Computed values

Calculations on an O vacancy with 2 N in place of 2 O beside it near the interface of monoclinic HfO2(001) on amorphous SiO2 (defect depth 0.7 Å from interface 1, host m-HfO2) with HSE (remark: one site in one model; this method missed its lab check) yield a 177Hf isotropic hyperfine interaction at the main spin-bearing atom, charge state -1 of 258.8 MHz.